Simulation summary

W in place of one Si atom 0.4 Å below the Si-terminated ZrSi2(021) surface, axes c < a < b, W relaxes off the site
functional: BEEF-vdW on rescaled rev-vdW-DF2 geometries
remark: the same calculation in rev-vdW-DF2 missed its lab check on pure metals; a host atom moved far off its site
substitution energy (W taken from solid W, Si returned to solid Si): 2.04 eV
segregation energy (from the like site 5.3 Å deep, negative if this site is favored): -1.12 eV

single C_Si defect 1.5 Å beneath the Si-terminated CoSi₂(111) surface
functional: r²SCAN+rVV10 on rescaled rev-vdW-DF2 geometries
remark: the same calculation in rev-vdW-DF2 missed its lab check on pure metals; the thin clean slab is slightly more stable with its upper planes slid; a whole plane shifted sideways, so it may depend on the slab's size
substitution energy (C taken from gaseous CH4 minus 2 H2, Si returned to solid Si): 4.41 eV

Hf in place of one Ru atom 2.2 Å below the Ru/Si-terminated CsCl-type RuSi(110) surface
functional: r²SCAN+rVV10 on rescaled rev-vdW-DF2 geometries
remark: the same calculation in rev-vdW-DF2 missed its lab check on pure metals
substitution energy (Hf taken from solid Hf, Ru returned to solid Ru): 1.10 eV
segregation energy (from the like site 4.2 Å deep, negative if this site is favored): -0.92 eV

Mn in place of one Ir atom 2.2 Å below the stepped Ir(211) surface
functional: RPBE on rescaled rev-vdW-DF2 geometries
remark: the same calculation in rev-vdW-DF2 missed its lab check on pure metals; its moment differs between functionals, so its structure may too
substitution energy (Mn taken from a free Mn atom, Ir returned to solid Ir): -4.17 eV
segregation energy (from the like site 4.6 Å deep, negative if this site is favored): -0.32 eV

substitutional W at a site 5.2 Å below the Rh(110) surface
functional: RPBE on rescaled rev-vdW-DF2 geometries
remark: the same calculation in rev-vdW-DF2 missed its lab check on pure metals
substitution energy (W taken from solid W, Rh returned to solid Rh): -1.07 eV

single Al_Si defect 3.1 Å beneath the Si-terminated PtSi(011) surface, b < a < c setting
functional: r²SCAN+rVV10 on rescaled rev-vdW-DF2 geometries
remark: the same calculation in rev-vdW-DF2 missed its lab check on pure metals
substitution energy (Al taken from solid Al, Si returned to solid Si): -0.96 eV
segregation energy (from the like site 5.1 Å deep, negative if this site is favored): -0.07 eV

substitutional C at a top-layer Si site of the Si-terminated tetragonal WSi₂(112) surface, C displaced from the lattice site after relaxation
functional: r²SCAN+rVV10 on rescaled rev-vdW-DF2 geometries
remark: the same calculation in rev-vdW-DF2 missed its lab check on pure metals
substitution energy (C taken from gaseous CH4 minus 2 H2, Si returned to solid Si): 2.95 eV
segregation energy (from the like site 4.4 Å deep, negative if this site is favored): -1.95 eV

one Ni atom filling a single Rh vacancy 0.2 Å beneath the Al/Rh-terminated (110) facet of RhAl
functional: r²SCAN+rVV10 on rescaled rev-vdW-DF2 geometries
remark: the same calculation in rev-vdW-DF2 missed its lab check on pure metals
substitution energy (Ni taken from ferromagnetic solid Ni, Rh returned to solid Rh): 0.88 eV
segregation energy (from the like site 4.3 Å deep, negative if this site is favored): -0.36 eV

F in place of one Mo atom in the top plane of the Mo(110) surface, F relaxes off the site
functional: rev-vdW-DF2
remark: this method missed its lab check on pure metals; metastable, as the impurity lies lower away from the site
substitution energy (F taken from gaseous HF minus ½ H2, Mo returned to solid Mo): -0.19 eV
segregation energy (from the like site 4.4 Å deep, negative if this site is favored): -3.86 eV

C in place of one Si atom 5.1 Å below the Si-terminated C49-TiSi2(021) surface, axes a < c < b
functional: r²SCAN+rVV10 on rescaled rev-vdW-DF2 geometries
remark: the same calculation in rev-vdW-DF2 missed its lab check on pure metals; the real surface would probably be partly covered by its own adatoms
substitution energy (C taken from gaseous CH4 minus 2 H2, Si returned to solid Si): 4.39 eV

Ti in place of one Ru atom 2.1 Å below the Al/Ru-terminated RuAl(110) surface
functional: r²SCAN+rVV10 on rescaled rev-vdW-DF2 geometries
remark: the same calculation in rev-vdW-DF2 missed its lab check on pure metals; the slab may have a lower magnetic state
substitution energy (Ti taken from solid Ti, Ru returned to solid Ru): -1.07 eV
segregation energy (from the like site 4.2 Å deep, negative if this site is favored): -0.94 eV

Br in place of one Ni atom 0.2 Å below the Al/Ni-terminated NiAl(110) surface, Br relaxes off the site
functional: BEEF-vdW on rescaled rev-vdW-DF2 geometries
remark: the same calculation in rev-vdW-DF2 missed its lab check on pure metals
substitution energy (Br taken from gaseous HBr minus ½ H2, Ni returned to ferromagnetic solid Ni): -0.35 eV
segregation energy (from the like site 4.2 Å deep, negative if this site is favored): -5.45 eV

Hf in place of one Al atom in the top plane of the Al(111) surface
functional: BEEF-vdW on rescaled rev-vdW-DF2 geometries
remark: the same calculation in rev-vdW-DF2 missed its lab check on pure metals
substitution energy (Hf taken from solid Hf, Al returned to solid Al): -0.53 eV
segregation energy (from the like site 4.7 Å deep, negative if this site is favored): 0.56 eV

substitutional Cu at a lattice site 3.4 Å below the ferromagnetic Ni(100) surface
functional: RPBE on rescaled rev-vdW-DF2 geometries
remark: the same calculation in rev-vdW-DF2 missed its lab check on pure metals
substitution energy (Cu taken from solid Cu, Ni returned to ferromagnetic solid Ni): 0.18 eV
segregation energy (from the like site 5.2 Å deep, negative if this site is favored): 0.02 eV

substitutional Ta at a lattice site 3.9 Å below the stepped Ru(10-15) surface
functional: r²SCAN+rVV10 on rescaled rev-vdW-DF2 geometries
remark: the same calculation in rev-vdW-DF2 missed its lab check on pure metals
substitution energy (Ta taken from solid Ta, Ru returned to solid Ru): -0.93 eV

aluminum in place of an ruthenium atom in amorphous Ru₅₀Ta₅₀, averaged over sites
functional: r2SCAN
remark: not checked against measurements; a learned potential made the glass; only 2 sites gave a value
substitution energy (against bulk Al and bulk Ru): -0.67 eV